Simulation summary

At the r2SCAN+U level, MgNiO3 (space group R-3) shows a magnetic moment per atom of 0.00 μB/atom.
According to DFT (r2SCAN), the (10-15) surface of Zr3S2 (space group P63/mmc) has a surface energy of 1.68 J/m^2.
According to r2SCAN with the gap of HSE06, with independent particles, OsPtSb2TaY (space group Pmn21) has an optical constant k of the film at 365 nm of 2.50 and a 365 nm refractive index (RI) of the film of 3.91.
At the DFT (r2SCAN) level, GaIn6 (space group P21/c) shows a ratio of the two largest principal plasma energies (smaller/larger) of 0.82, a solar absorptance of a flat surface of 14 %, a visible light transmittance of a film 10 nm thick of 14 %, a Q_LSP (−ε′/ε″) at 633 nm of 1.77, a R(633 nm) of 86 % and an absolute reflectance anisotropy between polarizations at 633 nm of 2 points.
According to DFT (r2SCAN), Al3Zn (210) (space group Pm-3m) has a work function φ of 4.28 eV.
At the r2SCAN+rVV10 level, As2Be8EuP4 (space group Immm) shows a K0 of 86 GPa.
At the DFT (r2SCAN) level, CoGeZr (space group Pnma) shows a maximum on-site magnetic moment of 1.20 Bohr magnetons, a Js of 0.00 T, a magnitude of the spin polarization at the Fermi level of 0.00 % and an E(lowest non-FM order) − E(FM) of -11 meV per magnetic atom.
According to r2SCAN+DMFT at 600 K with no U on the anions, CrMoO3 (space group R-3) (double counting: following, bands: r2scan, kelvin: 600, wavelength: 633) (remark: as a metal, which may be false) has a PM-state gap in the DMFT optical-response calculation of 0.0 eV.